Calculated properties

| Formula | Space group | Case | Theory | Remark | Change in the relaxed work of separation per Ca atom (its segregation energy from the crystal to the new surface, negative if it embrittles) [eV] | Relative change in the relaxed work of separation (from the pure crystal's) [%] |
|---|---|---|---|---|---|---|
| iridium (Ir) | Fm-3m | (111) cleavage through a layer of substitutional Ca on Ir sites, 3.91 Ca per nm² or 1 per 4 primitive cells of the plane, neutral cell, cut between atomic planes 2.22 Å apart | r²SCAN | this method missed its lab check | -2.12 | -26.3 |